Task: estimate the r²SCAN result for Au on Hf's site in Hf in P63/mmc.
Answer: Au magnetic moment 0 μB, trace of the relaxation volume tensor -7.1 Å³ and minimum Au-Hf distance 3.09 Å